Calculated properties

HSE06 + SOC run on In0.4375Ga0.5625As/AlAs heterostructure, (001) orientation, at the in-plane lattice constant of In0.125Al0.875As finished: conduction-band offset (AlAs minus In0.4375Ga0.5625As) = 0.500 eV, valence-band offset (In0.4375Ga0.5625As minus AlAs) = 0.649 eV, computed E_g(In0.4375Ga0.5625As) = 0.764 eV, computed E_g(AlAs) = 1.91 eV
HSE06 + SOC run on In0.5625Al0.4375As/In0.1875Ga0.8125Sb heterostructure, (110) orientation, at the in-plane lattice constant of AlAs0.25Sb0.75 finished: conduction-band offset (In0.1875Ga0.8125Sb minus In0.5625Al0.4375As) = 0.525 eV, valence-band offset (In0.5625Al0.4375As minus In0.1875Ga0.8125Sb) = -0.924 eV, computed E_g(In0.5625Al0.4375As) = 0.908 eV, computed E_g(In0.1875Ga0.8125Sb) = 0.509 eV
HSE06 + SOC run on In0.125Ga0.875As0.1875Sb0.8125/In0.5Al0.5As0.75Sb0.25 on GaSb(001) finished: conduction-band offset (In0.5Al0.5As0.75Sb0.25 minus In0.125Ga0.875As0.1875Sb0.8125) = 0.0543 eV, valence-band offset (In0.125Ga0.875As0.1875Sb0.8125 minus In0.5Al0.5As0.75Sb0.25) = 0.485 eV, computed E_g(In0.125Ga0.875As0.1875Sb0.8125) = 0.355 eV, computed E_g(In0.5Al0.5As0.75Sb0.25) = 0.894 eV
HSE06 + SOC run on In0.1875Ga0.8125As0.6875Sb0.3125/In0.125Al0.875As0.6875Sb0.3125 on InP(001) finished: conduction-band offset (In0.125Al0.875As0.6875Sb0.3125 minus In0.1875Ga0.8125As0.6875Sb0.3125) = 0.626 eV, valence-band offset (In0.1875Ga0.8125As0.6875Sb0.3125 minus In0.125Al0.875As0.6875Sb0.3125) = 0.388 eV, computed E_g(In0.1875Ga0.8125As0.6875Sb0.3125) = 0.569 eV, computed E_g(In0.125Al0.875As0.6875Sb0.3125) = 1.58 eV
HSE06 + SOC run on Al0.625Ga0.375N/AlN heterostructure, (10−10) orientation, at the in-plane lattice constant of Al0.5625Ga0.4375N finished: conduction-band offset (AlN minus Al0.625Ga0.375N) = 0.533 eV, computed E_g(Al0.625Ga0.375N) = 4.60 eV, computed E_g(AlN) = 5.50 eV
HSE06 + SOC run on In0.625Ga0.375Sb/In0.375Al0.625As0.5Sb0.5 heterostructure, (001) orientation, at the in-plane lattice constant of In0.25Al0.75Sb finished: conduction-band offset (In0.375Al0.625As0.5Sb0.5 minus In0.625Ga0.375Sb) = 0.312 eV, valence-band offset (In0.625Ga0.375Sb minus In0.375Al0.625As0.5Sb0.5) = 0.447 eV, computed E_g(In0.625Ga0.375Sb) = 0.177 eV, computed E_g(In0.375Al0.625As0.5Sb0.5) = 0.937 eV
HSE06 + SOC run on In0.25Ga0.75As0.1875Sb0.8125/In0.8125Al0.1875As0.5Sb0.5 heterostructure, (001) orientation, at the in-plane lattice constant of GaSb finished: conduction-band offset (In0.8125Al0.1875As0.5Sb0.5 minus In0.25Ga0.75As0.1875Sb0.8125) = -0.0839 eV, valence-band offset (In0.25Ga0.75As0.1875Sb0.8125 minus In0.8125Al0.1875As0.5Sb0.5) = 0.182 eV, computed E_g(In0.25Ga0.75As0.1875Sb0.8125) = 0.335 eV, computed E_g(In0.8125Al0.1875As0.5Sb0.5) = 0.433 eV
HSE06 + SOC run on In0.4375Ga0.5625Sb/In0.4375Al0.4375Ga0.125Sb on In0.25Al0.75Sb(001) finished: conduction-band offset (In0.4375Al0.4375Ga0.125Sb minus In0.4375Ga0.5625Sb) = 0.488 eV, valence-band offset (In0.4375Ga0.5625Sb minus In0.4375Al0.4375Ga0.125Sb) = 0.185 eV, computed E_g(In0.4375Ga0.5625Sb) = 0.256 eV, computed E_g(In0.4375Al0.4375Ga0.125Sb) = 0.930 eV
HSE06 + SOC run on In0.125Ga0.875As0.6875Sb0.3125/AlAs on GaAs(001) finished: conduction-band offset (AlAs minus In0.125Ga0.875As0.6875Sb0.3125) = 0.112 eV, valence-band offset (In0.125Ga0.875As0.6875Sb0.3125 minus AlAs) = 1.11 eV, computed E_g(In0.125Ga0.875As0.6875Sb0.3125) = 0.745 eV, computed E_g(AlAs) = 1.97 eV
HSE06 + SOC run on GaN/In0.0625Al0.8125Ga0.125N heterostructure, (0001) orientation, at the in-plane lattice constant of GaN finished: conduction-band offset (In0.0625Al0.8125Ga0.125N minus GaN) = 0.777 eV, computed E_g(GaN) = 3.22 eV, computed E_g(In0.0625Al0.8125Ga0.125N) = 4.46 eV
HSE06 + SOC run on Ge0.875Sn0.125/Si0.90625Sn0.09375 heterostructure, (001) orientation, at the in-plane lattice constant of Si0.5Ge0.5 finished: conduction-band offset (Si0.90625Sn0.09375 minus Ge0.875Sn0.125) = -0.357 eV, valence-band offset (Ge0.875Sn0.125 minus Si0.90625Sn0.09375) = 0.903 eV, computed E_g(Si0.90625Sn0.09375) = 0.839 eV
HSE06 + SOC run on In0.0625Ga0.9375As0.5Sb0.5/AlAs heterostructure, (001) orientation, at the in-plane lattice constant of In0.125Al0.875As finished: conduction-band offset (AlAs minus In0.0625Ga0.9375As0.5Sb0.5) = -0.0267 eV, valence-band offset (In0.0625Ga0.9375As0.5Sb0.5 minus AlAs) = 1.17 eV, computed E_g(In0.0625Ga0.9375As0.5Sb0.5) = 0.770 eV, computed E_g(AlAs) = 1.91 eV
HSE06 + SOC run on In0.75Al0.1875Ga0.0625As/GaSb on In0.875Al0.125As(001) finished: conduction-band offset (GaSb minus In0.75Al0.1875Ga0.0625As) = 0.731 eV, valence-band offset (In0.75Al0.1875Ga0.0625As minus GaSb) = -0.727 eV, computed E_g(In0.75Al0.1875Ga0.0625As) = 0.651 eV, computed E_g(GaSb) = 0.655 eV